r²SCAN predicts that ZnIn2SnO6 (R3) (remark: without LO-TO splitting) has an ω_max(Γ) of 635 cm^-1. PBEsol gives ScPt2Ga (I4/mmm) a DOS near EF (about ±0.2 eV) of 0.299 states/eV per atom, a mean Fermi speed of 3.216 10⁵ m/s, an isotropic shear modulus μ (Hill approximation) of 44.90 GPa, an E_Hill of 124.3 GPa, a single-crystal elastic constant C11 of 202.4 GPa and a single-crystal elastic constant C12 of 184.2 GPa. vdW-DF3-opt1 gives Rb2TeCl6 (I4/m) an electron effective mass m* of 0.51 m₀. EAM (force field) gives Ta2NiAl3 (P63/mmc) (remark: doubtful: it relaxed to a cell whose proportions differ from the given one's by over 8%) a lowest q = 0 optical phonon frequency ν_opt (minus sign if imaginary) of -63.64 cm^-1.